formula  space group  system  functional  remark  result  experimental value
wolframite-type magnesium tungstate  P2/c, #13  -  r2SCANh  -  calculated smallest valence-to-conduction band gap at the same k-point 4.806 eV  band gap 4.06 eV (wolframite, direct, optical absorption)
CdPb$_3$S$_3$Se  R3m, #160  in the CdHg$_3$S$_3$Se lattice  GGA-PBEsol  doubtful: a control may not isolate what it is meant to, or may not be quite as described; without LO-TO splitting  highest phonon wavenumber at q = 0 (without LO–TO splitting) 292 cm⁻¹  -
KLaHgBr6  P312  at 1 GPa  GGA-PBEsol  -  calculated band gap 2.15 eV  -
manganese disilicide  Fm$\bar{3}$m, #225  -  SCAN  -  magnetic moment 0.71 μB per atom  -
ZrTiCo2Cu2In2  P-4m2  +1.6% biaxial strain in the (110) plane, other dimensions held  r2SCAN+SOC  -  calculated band gap 0.00 eV  -
CoAgTe$_4$  P2/m, #10  0.5 GPa  GGA-PBEsol  -  density of states N(E) averaged over approximately E$_F$ ± 0.2 eV 0.546 states/eV per atom  -
B11 TiAg  P4/nmm, #129  -  HISS  -  lowest zone-center optical phonon frequency (negative if imaginary) 90.70 cm⁻¹  -
Cs$_2$CdCl$_2$Br$_2$  I4/mmm, #139  -  r²SCAN  -  volume per atom 36.0 Å3/atom  -
As2Cs2SSe4Te  P1  -  r²SCAN  -  volume per atom 36.4 Å3/atom  -
Sr$_3$La$_2$O$_6$  I4/mmm, #139  -  r²SCAN  without LO-TO splitting  highest phonon wavenumber at q = 0 (without LO–TO splitting) 592 cm⁻¹  -
MgGaPd$_2$  Fm$\bar{3}$m, #225  -  GGA-PBEsol  -  density of states N(E) averaged over approximately E$_F$ ± 0.2 eV 0.394 states/eV per atom; Fermi velocity averaged over the Fermi surface 8.663 10⁵ m/s; direction-averaged Drude plasma frequency 7.625 eV; orientationally averaged ρλ figure of merit 7.887 10⁻¹⁶ Ω m²  -
BaAg$_2$Sn$_2$  I4/mmm, #139  -  GGA-PBEsol  without LO-TO splitting  highest phonon wavenumber at q = 0 (without LO–TO splitting) 155 cm⁻¹  -
TiAuAl  Immm  -  PET-OMAD-S (machine-learned potential)  -  volume per atom 15.9 Å3/atom  -
Rh$_4$Cu  I4/m, #87  -  GGA-PBEsol  -  formation enthalpy 0.05 eV atom⁻¹  -
VFeIrPt  Pmmm  -  r²SCAN  doubtful  density of states N(E) averaged over approximately E$_F$ ± 0.2 eV 0.498 states/eV per atom; Fermi velocity averaged over the Fermi surface 3.937 10⁵ m/s; spin polarisation near the Fermi level -73.13 %; modulus of rigidity (Hill average) 137.4 GPa; Young's modulus (Voigt–Reuss–Hill average) 345.7 GPa; highest spin moment of any atom 3.110 Bohr magnetons  -
Sr$_6$AlFeO$_2$  Fm$\bar{3}$m, #225  uniaxial [111] strain of -0.5%  MACE-MPA-0 (machine-learned potential)  -  lowest zone-center optical phonon frequency (negative if imaginary) -33.10 cm⁻¹  -